{"formula": "TaWMo₂S₈", "sg": "Pmm2", "case": "neutral tantalum-on-molybdenum antisite (TaMo) (site 1 of 2), vs. pure elements, 24 atoms/cell", "xc": "vdW-DF-cx", "remark": "doubtful: it includes the strain energy of another functional's geometry", "ΔE_f [eV]": -0.43}
{"formula": "Ga4AsP3", "sg": "P-43m", "xc": "SCAN", "remark": "doubtful: the cell isn't fully relaxed", "formation energy [eV per atom]": -0.43}
{"formula": "CaB3C3", "sg": "R3m", "case": "neutral H interstitial, 28-atom cell", "xc": "r2SCAN", "electronic density of states near the Fermi level (within about 0.4 eV) [states/eV per atom]": 0.227}
{"formula": "ordered In₀.₅Ga₀.₅Se", "sg": "P6₃mc", "case": "free-standing 2D crystal, 2 layers thick", "xc": "HSE06@PBE", "remark": "doubtful", "E_vac − E_VBM [eV]": 5.80}
{"formula": "B1 NaF", "xc": "r2SCAN", "ε_∞ (isotropic average)": 1.816, "long-wavelength index of refraction (isotropic average)": 1.348, "optical birefringence (extraordinary minus ordinary)": 0.000, "lab value": "electronic permittivity 1.74, refractive index 1.33 (average index)"}
{"formula": "BiVS4", "sg": "P-6m2", "case": "Sn substituting for Bi, 1 in 4", "xc": "PBE+D3(BJ)", "substitution energy E_sub [eV]": -0.96}
{"formula": "rock-salt SiC", "sg": "Fm-3m", "case": "(001) surface, 8.1 Å film", "xc": "PBE", "electronic density of states near the Fermi level (within about 0.2 eV) [states/eV per atom]": 0.299}
{"formula": "HfZrN2", "sg": "I41/amd", "xc": "PBEsol", "unit cell dimension a [angstrom]": 4.524, "c-axis lattice parameter [angstrom]": 9.043}